DFT results

Calculations on cubic Cu2Ti (Fd-3m, No. 227) with HSE06 (remark: doubtful: it includes the strain energy of another functional's geometry) yield a relative total energy (P6/mmm phase taken as zero) of -10.93 meV atom⁻¹.